A Zn atom (bonded to 4 O at 1.94 to 2.10 Å) (the higher in coupling of 2 such) in reduced-density amorphous InGaZnO4 (ρ = 5.24 g cm⁻³) (defect-free quenched configuration #6) was studied in r²SCAN (remark: such values missed their lab check; a learned potential made the glass), where its ⁶⁷Zn C_Q equals 26.5 MHz and its EFG tensor asymmetry equals 0.28.
Within HSE06 on r2SCAN geometries, a Zn atom (bonded to 4 O; 3.40 Å from the defect) at interstitial H (charge +1; as a hydroxyl; nearest metals Zn at 2.5 Å, Zn at 2.6 Å, In at 2.8 Å, Zn at 2.8 Å and Zn at 2.9 Å) in amorphous In-Ga-Zn oxide (In:Ga:Zn = 1:1:2) (remark: such values missed their lab check; a learned potential made the glass) is found to have a ⁶⁷Zn C_Q of -17.4 MHz.
A Zn atom (bonded to 4 O; 2.98 Å from the defect) at an O vacancy holding one H (charge +1; as H on metal; the missing O was bonded to 1 In and 2 Zn; nearest metals Zn at 1.9 Å, In at 2.1 Å, Zn at 2.4 Å, Zn at 3.0 Å and Zn at 3.0 Å) in non-crystalline In–Ga–Zn oxide with [In]:[Ga]:[Zn] = 1:3:6 was studied in r²SCAN (remark: such values missed their lab check; a learned potential made the glass), where its ⁶⁷Zn C_Q equals -16.6 MHz and its EFG tensor asymmetry equals 0.69.
A Zn atom (bonded to 4 O; 2.44 Å from the defect) at interstitial H (charge -1; as a hydroxyl; nearest metals Zn at 2.4 Å, Zn at 2.4 Å, Zn at 2.4 Å, Ga at 2.9 Å and Zn at 2.9 Å) in amorphous gallium-zinc oxide (1:5 Ga:Zn) was studied in HSE06 on r2SCAN geometries (remark: such values missed their lab check; a learned potential made the glass; metals trap two of the electrons, and in HSE06 such forms are almost never as stable as charge +1), where its ⁶⁷Zn C_Q equals 17.1 MHz.
Within LAK on r2SCAN geometries, a Zn atom (neighbours O at 1.93, 2.00 and 2.04 Å; H at 1.67 Å; nearest metal Zn at 2.66 Å; 1.67 Å from the defect) at an O vacancy holding one H (charge +1; as H on metal; the missing O was bonded to 2 In and 2 Zn; nearest metals Zn at 1.9 Å, In at 2.1 Å, In at 2.9 Å, Zn at 3.1 Å and Ga at 3.1 Å) in non-crystalline In–Ga–Zn oxide with [In]:[Ga]:[Zn] = 3:1:2 (remark: such values missed their lab check; a learned potential made the glass) is found to have a ⁶⁷Zn C_Q of 18.9 MHz and an EFG tensor asymmetry of 0.69.
Within r²SCAN, a Zn atom (bonded to 4 O; 3.25 Å from the defect) at interstitial H (charge +1; as a hydroxyl; nearest metals Zn at 2.5 Å, Zn at 2.5 Å, Zn at 2.6 Å, Zn at 2.7 Å and Ga at 3.2 Å) in non-crystalline In–Ga–Zn oxide with [In]:[Ga]:[Zn] = 1:1:4 (remark: such values missed their lab check; a learned potential made the glass) is found to have a ⁶⁷Zn C_Q of 17.7 MHz and an EFG tensor asymmetry of 0.40.
A Zn atom (bonded to 5 O; 3.76 Å from the defect) at an O vacancy (charge +2; the missing O was bonded to 1 In and 3 Zn; nearest metals Zn at 1.9 Å, In at 2.6 Å, Zn at 2.7 Å, Zn at 2.7 Å and Zn at 3.1 Å) in amorphous indium-zinc oxide (1:3 In:Zn) was studied in r²SCAN (remark: such values missed their lab check; a learned potential made the glass), where its ⁶⁷Zn C_Q equals 13.8 MHz and its EFG tensor asymmetry equals 0.78.
A Zn atom (bonded to 4 O at 1.93 to 2.02 Å) in amorphous indium-zinc oxide (1:5 In:Zn) (defect-free quenched configuration #2) was studied in r2SCAN with semicore states (remark: such values missed their lab check; a learned potential made the glass), where its ⁶⁷Zn C_Q equals -20.4 MHz.
A Zn atom (bonded to 4 O; 3.93 Å from the defect) at interstitial H (charge -1; as H on metal; nearest metals Zn at 1.7 Å, In at 1.7 Å, Zn at 2.5 Å, In at 3.1 Å and In at 3.3 Å) in non-crystalline In–Ga–Zn oxide with [In]:[Ga]:[Zn] = 5:1:3 was studied in HSE06 on r2SCAN geometries (remark: such values missed their lab check; a learned potential made the glass; usually not the lowest form at this charge), where its ⁶⁷Zn C_Q equals -25.4 MHz.
A Zn atom (bonded to 4 O at 1.96 to 2.00 Å) (the highest in coupling of 3 such) in amorphous indium-zinc oxide (1:2 In:Zn) (defect-free quenched configuration #1) was studied in LAK on r2SCAN geometries (remark: such values missed their lab check; a learned potential made the glass), where its ⁶⁷Zn C_Q equals 23.2 MHz.
A Zn atom (neighbours O at 1.97, 1.99, 2.04 and 2.11 Å; nearest metal In at 3.13 Å; 3.66 Å from the defect) at an O vacancy (charge +2; the missing O was bonded to 3 In; nearest metals In at 1.9 Å, In at 2.1 Å, In at 2.6 Å, Zn at 2.9 Å and Zn at 3.3 Å) in amorphous indium-zinc oxide (1:1 In:Zn) was studied in r²SCAN (remark: such values missed their lab check; a learned potential made the glass), where its ⁶⁷Zn C_Q equals 17.9 MHz and its EFG tensor asymmetry equals 0.77.
A Zn atom (bonded to 4 O; 3.06 Å from the defect) at an O vacancy holding two H (charge 0; as two H on metals; the missing O was bonded to 2 In, 1 Ga and 1 Zn; nearest metals Zn at 1.9 Å, Ga at 2.1 Å, In at 2.5 Å, In at 3.1 Å and In at 3.6 Å) in non-crystalline In–Ga–Zn oxide with [In]:[Ga]:[Zn] = 3:2:1 was studied in HSE06 on r2SCAN geometries (remark: such values missed their lab check; a learned potential made the glass), where its ⁶⁷Zn C_Q equals 34.3 MHz.
Within r²SCAN, a Zn atom (bonded to 5 O at 1.95 to 2.23 Å) in amorphous gallium-zinc oxide (1:1 Ga:Zn) (defect-free quenched configuration #1) (remark: such values missed their lab check; a learned potential made the glass) is found to have a ⁶⁷Zn C_Q of 13.8 MHz and an EFG tensor asymmetry of 0.38.